compound, symmetry, system, functional, result
ferroelectric orthorhombic HfO2, -, "(C_{O}–H_{i}) defect complex, charge -3, at a 4-fold site of O, C1 symmetry, local vibrational mode: the 2nd highest of 4", r2SCAN, fraction of the mode's kinetic energy localized on the defect's H atom 0.96
diamond cubic Si, Fd-3m, "Zn on Si's site next to interstitial F, charge -1, C1 symmetry, local vibrational mode: the only one, mainly a stretch of Si-F", r2SCAN, fraction of the mode's kinetic energy localized on the defect's F atom 0.65; fraction of the mode's kinetic energy on a Si atom 1.63 Å from the defect's F atom 0.34; angle between ⟨111⟩ and the displacement of the defect F atom 6 deg
4H-SiC, P63mc, "(B_{Si}–C_{i}) defect complex, 4H polytype, charge 0, Cs symmetry, local vibrational mode: the 4th highest of 5, mostly of atoms other than the defect's C and B, in a phonon gap", r2SCAN, proportion of the vibrational mode's kinetic energy localised on the carbon neighbour with the greater share among the 2 at 1.52 Å from the defect's carbon 0.50; fraction of the mode's kinetic energy on a C atom 1.52 Å from the defect C (smaller fraction of 2 such atoms) 0.04
low quartz (SiO2), -, "(F_{O}–H_{i}) defect complex, charge 0, C1 symmetry, local vibrational mode: the highest of 4, mainly a stretch of Si-H", r2SCAN, fraction of the mode's kinetic energy localized on the defect's H atom 0.97; fraction of the mode's kinetic energy on a Si atom 1.44 Å from the defect's H atom 0.03; vibration angle of the defect's H atom with respect to the c-axis 63 deg